At the ωB97X level, Ba2Y2O5 [C2/m, no. 12] (uniaxial strain ∥ [100]: -4.5%, transverse dimensions constant) shows a calculated band gap Eg of 9.1 eV.
At the HSE06 hybrid DFT level, ScPtAl [P-62m] (on the lattice of ScPtGa) shows a calculated band gap Eg of 0.0 eV.
According to optB86b-vdW, 27R-SiC (-3% axial strain in the [1-100] direction) has a calculated band gap Eg of 1.6 eV. As measured, unstrained SiC (6H, P63mc) has a band gap of 3.0 eV (300 K).
According to HSE06 hybrid DFT, ordered Hf0.5Zr1.5Cu [P4mm, no. 99] has a calculated band gap Eg of 0.0 eV.
According to HSE06 hybrid DFT, LaRh2NiB [P4/mmm, no. 123] has a calculated band gap Eg of 0.0 eV.
According to r2SCAN+D4, In3AlAs2Bi2 [P3m1, no. 156] (cell parameters taken from In3AlAs2Sb2) has a calculated band gap Eg of 0.0 eV.
According to HISS+SOC, MgScCuTe3 [P2_1/m, no. 11] has a calculated band gap Eg of 1.2 eV.
According to DFT-LDA, CdIn2SiO6 [R3] has a calculated band gap Eg of 1.4 eV.